Computed values

Ta$_2$Ga (#136) by DFT (r2SCAN) → smallest cell that fits ZnO(0001) within 2% 109 Å²